| Formula | Space group | System | Functional | Remark | Result |
|---|---|---|---|---|---|
| gas-phase reaction ZrF4 + HCOOH → Zr(HCOO)F3 + HF | - | - | PBE0-D3(BJ)//ωB97X-D3(BJ) | the same calculation in ωB97M-V missed its lab check on transition metals' reaction enthalpies | ΔHr(T = 298 K) 18.1 kJ mol⁻¹ |
| zinc-blende GeSi | F-43m | Y on Ge's site | HSE06 | - | shortest Y–Si bond length, q = +1 2.70 Å; Δr(Y) from the lattice site, q = +1 1.14 Å; shortest Y–Si bond length, q = 0 2.71 Å; Δr(Y) from the lattice site, q = 0 1.09 Å; shortest Y–Si bond length, q = -1 2.74 Å; Δr(Y) from the lattice site, q = -1 1.08 Å |
| Y2CH2 | P-3m1 | r2SCAN structure | HSE06 + Boltzmann transport with a constant relaxation time | the same calculation in r2SCAN missed its lab check on Hall coefficients for a constant mean free path; its Fermi surface is small, so slight doping could change this greatly; the mean Hall coefficient's sign depends on the scattering that is assumed | ordinary Hall coefficient for B ∥ a and ωcτ ≪ 1 at 295 K (RH < 0 for electrons) 290 ×10⁻¹⁰ m³/C; normal Hall coefficient at 295 K in a weak magnetic field parallel to c (negative for n-type conduction) 332 ×10⁻¹⁰ m³/C; ordinary RH at 295 K (low-field limit, directional average, negative if electron-like) 304 ×10⁻¹⁰ m³/C |
| elementary step CH3C(O)2CHC(CH3)O* + * → CH3C(CH)O* + CH3C(O)O* on Ir(211) | - | - | optB88-vdW//rev-vdW-DF2 | the same calculation in rev-vdW-DF2 missed its lab check | forward activation barrier from the adsorbed reactant 0.22 eV |
| Rh(CH2CHCH2)(ads) on O-precovered Rh(111) with an O areal density of 11.9 × 10^14 cm⁻² | - | surface cell area 1.01 nm² | RPBE//rev-vdW-DF2 | the same calculation in rev-vdW-DF2 missed its lab check on clean surfaces; the layer rearranges into a higher form than its reference, and a lower one may exist | formation energy, ΔE_form, using solid Rh, CH4 gas and H2 gas as references 4.21 eV; coverage-induced change in adsorption energy from the clean surface (positive if weaker) 0.47 eV |
| SO2 adsorbed on Si(100)-(2×1), with one H on each dimer atom | - | coverage 0.85 per nm², intact | r2SCAN+rVV10 | at best metastable, as a reacted form is lower in r2SCAN+rVV10 | closest-contact distance between adsorbate S and surface H atoms not bonded to each other 2.50 Å; largest change in S–O bond distance upon adsorption 0.007 Å |
| one W atom on a perfect, vacancy-free 1H-WSe2 ML sheet (freestanding) | - | - | RPBE on r2SCAN+rVV10 geometries | not checked against measurements; a trap on the path costs more to leave; assumes that the spin changes freely | cross-layer diffusion barrier starting at the landing site 0.36 eV |
| monoclinic hafnium oxide | - | Ir at an interstitial site (Ir_i), total magnetization (μB): 1 for q = 0, 0 for q = -1, metastable minimum for q = -1 | DD-r2SCAN | one charge is never the lowest (negative U) | acceptor ionization energy (−/0) 4.53 eV; E_CBM - E(−/0) 2.05 eV |
| amorphous InGaZnO_x (In/Ga/Zn molar ratio 1/1/4) | - | O atom (bonded to 4 Zn; 3.03 Å from the defect) at an O vacancy (charge 0; the missing O was bonded to 1 Ga and 3 Zn; nearest metals Zn at 1.5 Å, Ga at 1.6 Å, Zn at 2.2 Å, Zn at 2.6 Å and Zn at 2.8 Å) | r2SCAN | not checked against measurements; a learned potential made the glass; includes a lasting rearrangement of the glass; with the core hole its sign may differ | initial-state O 1s core-level binding energy shift relative to the O average in the defect-free film -0.06 eV; ΔEB(O 1s, initial state) with respect to the same site in the defect-free cell -0.08 eV |
| underdense amorphous InGaZnO4 of density 5.53 g/cm³ | - | Zn atom (bonded to 4 O; to 5 O without the defect; 2.65 Å from the defect) at an O vacancy holding one H (charge +1; as H on metal; the missing O was bonded to 1 Ga and 3 Zn; nearest metals Ga at 1.9 Å, Zn at 2.1 Å, Zn at 2.7 Å, Zn at 3.3 Å and Zn at 3.4 Å) | HSE06 on r2SCAN geometries | such values missed their lab check; a learned potential made the glass | QCC C_Q for Zn-67 40.0 MHz |
| gallium zinc oxide (amorphous, 1 Ga per 2 Zn) | - | O atom (bonded to 1 Ga and 3 Zn; 3.63 Å from the defect) at an O vacancy holding one H (charge -1; as H on metal; the missing O was bonded to 4 Zn; nearest metals Zn at 1.6 Å, Zn at 1.8 Å, Zn at 1.9 Å, Zn at 2.1 Å and Zn at 2.9 Å) | r2SCAN | such values missed their lab check; a learned potential made the glass; it may ionize in a larger cell; metals trap two of the electrons, and in HSE06 such forms are almost never as stable as charge +1 | ¹⁷O quadrupolar coupling constant C_Q 1.84 MHz; quadrupole asymmetry parameter η 0.18 |
| copper interstitial in amorphous Hf2Si2O5N2 | - | charge state -1, EF at midgap, averaged over the lowest-energy site of each cell | r2SCAN+rVV10 on r2SCAN geometries | not checked against measurements; a learned potential made the glass | formation energy with μ_Cu = E(bulk Cu) 2.22 eV; solution energy relative to an isolated Cu atom -1.91 eV |
| Al(CH3)2Cl2(a) → Al(CH3)2Cl(a) + Cl(a) on the Al-terminated (110) face of Al3Ta | - | - | rev-vdW-DF2 | an earlier saddle may be higher | d(Al–Cl) at the transition state for the bond being cleaved 3.94 Å; magnitude of the imaginary frequency at the transition state in the rigid-slab approximation 29 cm^-1; net QTAIM charge on the adsorbate in the transition state -1.06 e; ZPE correction to Ea,fwd -0.02 eV |
| amorphous In-Ga oxide (In:Ga = 1:2) | - | O atom (bonded to 1 In and 2 Ga at 1.85 to 2.09 Å), defect-free, quenched sample 2 | r2SCAN | such values missed their lab check; a learned potential made the glass | ¹⁷O quadrupolar coupling constant C_Q 5.91 MHz; quadrupole asymmetry parameter η 0.60 |
| cubic yttrium oxide | - | Al–H complex (Al_Y–H_i), global-minimum configuration found for each charge state | DD-r2SCAN | the supercell may bias an open shell's anisotropy; not checked against measurements | minimum dE_f/dε over defect orientations for biaxial tensile strain in the (001) plane, q = +2, EF at the VBM 7 meV/%; maximum dE_f/dε over defect orientations for biaxial tensile strain in the (001) plane, q = +2, EF at the VBM 80 meV/%; strain sensitivity of the defect formation energy under [110] uniaxial tensile stress, signed minimum over orientations (q = +2, Fermi level at VBM) -58 meV/%; max. dE_f/dε over orientations (uniaxial stress ∥ [110], tensile ε > 0, q = +2, EF = E_VBM) 65 meV/% |
| bare Mo(110) | - | reaction MoO2Cl2 → MoOCl2* + O* at a full inhibitor layer of acetic acid (bound by AcOH → C2H3O* + O* + ½ H2; 3.9 per nm²), 1.54 nm² cell | optB88-vdW//r2SCAN+rVV10 | not checked against measurements; its electronic state is in doubt | ΔETS (vs. separated reactants) -1.82 eV; activation barrier from the adsorbed state 0.07 eV; shift of the transition-state energy by the inhibitor, inhibited less uninhibited surface, each at its best site 2.81 eV |
| aqueous cleavage of the Hf-O bond of Hf(OH)3-OAl(OH)2(H2O) (a cluster model of doped or mixed HfO2) by acid hydrolysis with H3O⁺ | - | 3 extra explicit H2O, [etchant] = 1 M, hydrolysis pathway | ωB97M-V/SMD//B3LYP-D4 | this method missed its lab check; includes the metal's uptake of water; the metal may hold too few waters; forms with a further bridge, which can be much lower, were left out | free energy of the pre-reaction complex with respect to the isolated reactants at 25 °C -92.8 kJ mol⁻¹; Gibbs free energy of activation for Hf–O bond cleavage at 25 °C relative to the separated reactants -48.7 kJ mol⁻¹; ΔG(separated reactants → product complex) at 25 °C -78.3 kJ mol⁻¹ |
| wurtzite aluminum nitride | P63mc | Si–vacancy complex (Si_Al–V_N), q = 0 | r2SCAN | such values missed their lab check | initial-state N 1s core-level binding-energy shift relative to the perfect crystal, averaged over 2 atoms 2.3 Å from the defect center 0.53 eV; initial-state N 1s core-level shift ΔEB with respect to the perfect crystal for the atom at 2.4 Å from the defect centre 0.32 eV; initial-state N 1s core-level binding-energy shift relative to the perfect crystal, averaged over 2 atoms 3.1 Å from the defect center 0.15 eV; initial-state N 1s core-level binding-energy shift relative to the perfect crystal, averaged over 3 atoms 3.2 Å from the defect center 0.18 eV; initial-state N 1s core-level binding-energy shift relative to the perfect crystal, averaged over 2 atoms 4.0 Å from the defect center -0.26 eV |
| W(110) with 3.5 F per nm² on its terrace | - | etch step *WF4 + *F → WF5(g) (the W is an adatom, and takes F from the terrace), 1.13 nm² cell | r2SCAN+rVV10 | not checked against measurements; the open-shell product is less sure; the reference surface isn't in its lowest form; the surface rearranged as it relaxed | effective barrier including desorption, defined as the largest rise from any state to a later state 5.08 eV |
| InF3(01-12) surface | - | reaction InCl* + 2 F* → In vacancy + InF2Cl(g) at a top In atom (originally bonded to 6 F), 1.17 nm² surface cell | r2SCAN+rVV10 | not checked against measurements | desorption energy of the etching product 4.74 eV |
| alpha-quartz silica | - | Mg on the Si site (Mg_Si) | DD-RSH-CAM | this charge state isn't settled | shortest Mg–O bond length, q = +3 1.92 Å; Δr(Mg) from the lattice site, q = +3 2.25 Å; shortest Mg–O bond length, q = +1 1.78 Å; Δr(Mg) from the lattice site, q = +1 0.18 Å; shortest Mg–O bond length, q = -1 1.82 Å; Δr(Mg) from the lattice site, q = -1 0.39 Å |
| single Mg adatom on clean MgO(100) | - | - | HSE06//r2SCAN+rVV10 | the same calculation in r2SCAN+rVV10 missed its lab check on barriers | lowest-barrier direction's hop activation energy 0.207 eV |
| amorphous In-Ga-Zn oxide (In:Ga:Zn = 5:1:3) | - | O vacancy (charge +1; the missing O was bonded to 2 In, 1 Ga and 1 Zn; nearest metals In at 2.1 Å, Zn at 2.3 Å, In at 2.6 Å, In at 3.2 Å and Ga at 3.2 Å) | HSE06 on r2SCAN geometries | not checked against measurements; a learned potential made the glass; it may ionize in a larger cell; this form is never the stable one in HSE06 | overall ESR hyperfine broadening from In, Ga and H nuclei (standard deviation σ) 455.2 mT; residual In, Ga and H hyperfine-induced ESR width without the dominant nucleus (SD of the full spectrum about its centre) 23.2 mT; unpaired-spin participation ratio relative to the cell size (about 170 atoms) 0.034 |
| gaseous NiCl2(thf) | - | name: dichloro(tetrahydrofuran)nickel | B2GP-PLYP-D3(BJ)//ωB97X-D3(BJ) | not checked against measurements | electron affinity at the fixed neutral geometry 2.26 eV; electron affinity (adiabatic) 2.45 eV; anion VDE 2.80 eV |
| single H adatom on bare rutile TiO2(110) | - | - | transition-state theory on HSE06//r2SCAN+rVV10 | the same calculation in r2SCAN+rVV10 missed its lab check on barriers; the program warned about an electronic state; may depend on the cell and k-mesh; depends on the slab's thickness; the prefactor is assumed, and may be tenfold off | adatom hop rate per path along the easy diffusion direction at 25 °C 3e-09 s⁻¹; adatom hop rate per path along the easy diffusion direction at 100 °C 7.2e-05 s⁻¹; adatom hop rate per path along the easy diffusion direction at 250 °C 7.8 s⁻¹; adatom hop rate per path along the easy diffusion direction at 400 °C 5100 s⁻¹ |
| OSG (SiCOH) with two methyl groups per three Si atoms (modeled as Si27C18O45H54) | - | reaction Si-CH3 + HBr → Si-Br + CH4 of one molecule with one Si-CH3 bond, attack on Si bonded to 3 O and 1 C, cleaving one 1.85 Å bond to C that carries 3 H and 1 Si, at 111°, 111° and 111° to that bond, site chosen for low product energy | r2SCAN on r2SCAN+rVV10 geometries | the same calculation in r2SCAN+rVV10 missed its lab check on reaction energies; the glass is a bond-switching model | energy of reaction (referenced to the free gas and pristine glass, with the byproduct desorbed to the gas phase, negative when favorable) -1.07 eV |
| Ag on W(110) in pseudomorphic registry | - | 2 atomic layers thick | r2SCAN+rVV10 | - | work function 4.32 eV; shortest distance between the first layer and substrate W atoms 2.86 Å; Bader charge per atom in the first layer -0.12 e; magnitude of the Hirshfeld spin moment per top-layer atom 0.00 μB; d-band center of the top layer relative to the Fermi level -4.47 eV |
| Σ19 (532)[-111] symmetric tilt grain boundary in L12 Al3Sc | - | - | r2SCAN | not checked against measurements | separation work 2.08 J/m² |
| an O vacancy near the interface of amorphous HfO2 on amorphous InGa3Zn2O8 | - | 2.0 Å into the amorphous HfO2 from interface 1 | HISS | one site in one model; shallow levels aren't counted; includes a wider rearrangement of the stack; a lower structure may be missing | only stable charge state within the gap of amorphous InGa3Zn2O8 2 e |
| beta-silicon nitride | - | C–Ge complex (C_Si–Ge_Si), q = 0 | r2SCAN | - | Bader charge of one N atom 0.9 Å from the defect center -1.61 e; Bader charge of one N atom 1.8 Å from the defect center -1.85 e; N Bader charge averaged over 2 atoms located 2.5 Å from the center of the defect -2.10 e; Bader charge of one Si atom 2.6 Å from the defect center 3.10 e; N Bader charge averaged over 2 atoms located 2.6 Å from the center of the defect -1.84 e; Si Bader charge averaged over 2 atoms located 3.0 Å from the center of the defect 3.10 e |
| amorphous InGaZnO_x (In/Ga/Zn molar ratio 2/1/2) | - | O atom (bonded to 2 In and 1 Zn; 3.45 Å from the defect) at interstitial H (charge +1; as a hydroxyl; nearest metals In at 2.5 Å, Ga at 2.7 Å, In at 2.7 Å, In at 2.9 Å and Ga at 2.9 Å) | LAK on r2SCAN geometries | such values missed their lab check; a learned potential made the glass | ¹⁷O quadrupolar coupling constant C_Q -4.44 MHz |
| Ti impurity at the fcc-Cu Σ13(320)[001] STGB | - | solute replacing Cu at 3.4 Å from the GB plane, coverage of 1 atom per 0.69 nm² | r2SCAN | this method missed its lab check | segregation energy relative to a substitutional site in bulk Cu (negative = favorable segregation) 0.04 eV |